Within DD-r2SCAN, interstitial Ru in diamond cubic Si (Fd-3m) (in its lowest form at each charge) is found to have a principal value of the isotropic elastic dipole tensor, P, for q = -1 and EF = E_VBM (positive = expansive) of -0.2 eV. Substitutional Ti on the Ga site in gallium arsenide (most stable configuration of each charge state) was studied in HSE06 hybrid DFT, where its principal value of the isotropic elastic dipole tensor, P, for q = -1 and EF = E_VBM (positive = expansive) equals 3.6 eV.